Calculated properties

At the r²SCAN level, tetragonal ErBi2O4Br (P4/mmm) shows an electron effective mass m_n* (density of states) of 0.28 mₑ, an electron effective density of states (Nc) at 300 K of 3.7e+18 per cm³, an energy difference between the first and second conduction bands of 2.05 eV, an effective mass of a hole (m*_h) of 0.97 mₑ, a m_dh* of 1.9 mₑ and an effective DOS N_v (T = 300 K) of 6.4e+19 per cm³. At the r²SCAN+rVV10 level, orthorhombic TiOF2 (titanium oxyfluoride) (C222_1) shows an electron effective mass m_n* (density of states) of 20 mₑ, an electron effective density of states (Nc) at 300 K of 2.2e+21 per cm³, an energy difference between the first and second conduction bands of 0.00 eV, an effective mass of a hole (m*_h) of 8.5 mₑ, a m_dh* of 15 mₑ and an effective DOS N_v (T = 300 K) of 1.5e+21 per cm³.